Computed values

| compound | symmetry | case | measured | method | result |
|---|---|---|---|---|---|
| N-melilite (Y₂Si₃N₄O₃) | - | substitutional B on the Si site (next to 4 N), 1-in-12 replacement | - | PBE | length of lattice vector a 7.585 Å; unit-cell parameter c 4.946 Å; mean distance between the dopant and its 4 nearest neighbours 1.579 Å; per-atom volume change ΔV/V0 -1.362 % |
| niobium molybdenum chromium nitride NbMo₂CrN₄ | P6̄m2, No. 187 | substitutional Fe on the Cr site, 1-in-4 replacement | - | PBEsol | length of lattice vector a 2.830 Å; unit-cell parameter c 11.06 Å; mean distance between the dopant and its 6 nearest neighbours 2.103 Å; per-atom volume change ΔV/V0 0.802 % |
| tantalum titanium silicide TaTi₃Si₄ | Pmmm, No. 47 | - | - | PBEsol | length of lattice vector a 3.555 Å; b lattice parameter 4.314 Å; unit-cell parameter c 7.556 Å |
| L12 Pt₃Cd | - | - | a = 3.977 Å (α', ordered Cu3Au type) | r²SCAN | length of lattice vector a 4.012 Å; D_calc 17.94 g cm⁻³; average nearest-neighbor distance 2.837 Å; minimum interatomic distance 2.837 Å |